{"formula": "fourth transition state in the aqueous cleavage of the Si-O bond of SiF3-OSi(OH)3 (a cluster model of SiO2) by water (helped by H2PO4⁻)", "case": "3 further explicit waters, etchant at 1 mol/L, associative path; at this point: Si-O breaks", "xc": "B3LYP-D4/C-PCM", "Si–O_LG distance (LG: leaving group) [angstrom]": 2.180, "magnitude of the imaginary vibrational frequency [cm^-1]": 137}
{"formula": "the first transition state in the aqueous cleavage of the Si-O bond of Si(OH)2-O in the ring Si(OH)2O(Si(OH)2O)3 (a cluster model of SiO2) by HF", "case": "3 further explicit waters, etchant at 1 mol/L, associative path; at this point: Si-F forms and H transfer", "xc": "B3LYP-D4/C-PCM", "Si–O_LG distance (LG: leaving group) [angstrom]": 1.638, "magnitude of the imaginary vibrational frequency [cm^-1]": 193, "forming Si–F bond distance [angstrom]": 2.203, "∠(forming bond, bond to LG) [degrees]": 84}
{"formula": "second transition state in the aqueous cleavage of the Si-O bond of Si(OH)3-OAl(OH)2(H2O) (a cluster model of a silicate of Al) by HF", "case": "3 further explicit waters, etchant at 1 mol/L, associative path; at this point: 2 H transfers", "xc": "B3LYP-D4/C-PCM", "Si–O_LG distance (LG: leaving group) [angstrom]": 1.631, "magnitude of the imaginary vibrational frequency [cm^-1]": 562}
{"formula": "first activated complex in the rupture of the Si-O bond of the SiO2 model cluster Si(OSiH3)2Cl-OSiH3 by the combined action of HF and H3O⁺ in aqueous medium", "case": "3 further explicit waters, etchant at 1 mol/L, its parts already together, associative path; at this point: Si-F forms and H transfer", "xc": "B3LYP-D4/C-PCM", "Si–O_LG distance (LG: leaving group) [angstrom]": 1.617, "magnitude of the imaginary vibrational frequency [cm^-1]": 212, "forming Si–F bond distance [angstrom]": 2.153, "∠(forming bond, bond to LG) [degrees]": 82}